DFT results

Crystal & Space group & Functional & Result \\
\hline
trigonal As2CaLaNi2 & No. 164 & DFT (PBEsol) & elastic stiffness c33 111.7 GPa; elastic stiffness c44 44.81 GPa; Drude ħω_p (rms average over x, y and z) 3.317 eV; unscreened plasma energy in the basal plane 4.039 eV; ħω_p,c 0.616 eV; ρ0λ averaged over transport directions 24.63 10⁻¹⁶ Ω m² \\
tetragonal Al2N3Sc & No. 119 & DFT (PBEsol) & elastic stiffness c33 244.1 GPa; elastic stiffness c44 79.55 GPa; νH 0.327; speed of sound (longitudinal, polycrystalline) 9.020 km s⁻¹; polycrystalline shear wave velocity 4.576 km s⁻¹; elastic Debye temperature θD 673.6 K \\
rhombohedral As2AuK5 & No. 166 & DFT (PBEsol) & elastic stiffness c33 50.72 GPa; elastic stiffness c44 4.01 GPa; νH 0.321; speed of sound (longitudinal, polycrystalline) 2.929 km s⁻¹; polycrystalline shear wave velocity 1.504 km s⁻¹; elastic Debye temperature θD 159.2 K \\
rhombohedral Cl6KNa2Y & No. 146 & DFT (PBEsol) & elastic stiffness c33 25.88 GPa; elastic stiffness c44 8.42 GPa; νH 0.331; speed of sound (longitudinal, polycrystalline) 3.491 km s⁻¹; polycrystalline shear wave velocity 1.756 km s⁻¹; elastic Debye temperature θD 193.4 K \\